Calculated properties

## freestanding (100)-oriented antipolar Pbca Hf0.5Zr0.5O2 thin film with a thickness of 6 cation layers, orientation given in the axes of a 10.0 × 5.2 × 5.1 Å cell, Hf planes alternating with Zr planes, 1 NH3 per surface, in-plane cell area 27 Å²
HSE06 on r2SCAN+rVV10 geometries results
remark: this method missed its lab check; sensitive to the arrangement of H; the k-mesh can miss a band edge
bulk-referenced ionization potential (average of the two surfaces): 6.50 eV